{"compound": "Ca7 O32 Pt1 Zn24", "space_group": "P1", "system": "(001) surface", "method": "DFT (r2SCAN)", "surface energy [J/m²]": 0.86}
{"compound": "Hg11 Mg4 S16 V1", "space_group": "Fmm2", "system": "(100) surface", "method": "r2SCAN+rVV10", "surface energy [J/m²]": 0.47}
{"compound": "As12 B1 Ga15 P4", "space_group": "R3m", "method": "r2SCANh", "magnetic moment [μB per atom]": 0.00}
{"compound": "Mg2In2S5", "space_group": "P-3m1", "method": "r2SCAN+rVV10", "exfoliation energy [meV/Å²]": 16.2, "exfoliation energy without the dispersion term [meV/Å²]": 3}
{"compound": "Y3AsTe2", "space_group": "I4/mmm", "method": "DFT (r2SCAN)", "volume [Å³ per atom]": 27.9}
{"compound": "Hf3 O1 Zr6", "space_group": "Cmc2₁", "system": "(061) surface", "method": "DFT (r2SCAN)", "remark": "on the Hf3Zr6O side of (061), next to Zr", "barrier to splitting adsorbed H2 in r2SCAN [eV]": 0.09, "energy of H2's fragments side by side in r2SCAN [eV]": -2.19, "transition-state energy for splitting H2 in r2SCAN [eV]": -0.46}
{"compound": "Cu1 Ni1 Sc4 Si6", "space_group": "Fmm2", "method": "DFT (r2SCAN)", "mean energy of a set of vacancies [eV]": 1.62}
{"compound": "Fe8Al", "space_group": "R-3", "system": "elements: metals", "method": "DFT (r2SCAN)", "energy of the cheapest swap of two unlike atoms [eV]": 0.03}
{"compound": "PrPd2Si2", "space_group": "I4/mmm", "method": "DFT (r2SCAN)", "volume [Å³ per atom]": 17.9}
{"compound": "Al1 In1 O3", "space_group": "P6₃/mmc", "system": "start: r²SCAN, carriers: electrons", "method": "G0W0@r2SCAN", "electron mass by G0W0, in the lightest direction [mₑ]": 0.28, "electron mass by G0W0, in the heaviest direction [mₑ]": 0.29, "assured density-of-states mass of the electrons by G0W0 [mₑ]": 0.28, "complexity factor of the electrons by G0W0": 1, "assured complexity factor of the electrons by G0W0": 1}
{"compound": "Cu3 Ga1 S4", "space_group": "I4̄2m", "method": "r2SCAN+rVV10", "remark": "74% if the elements aren't told apart", "share of the equilibrium shape on its main form of face [%]": 53}
{"compound": "K2Mo3O10", "space_group": "C2/c", "method": "hybrid DFT (HSE06)", "calculated least direct gap [eV]": 4.85}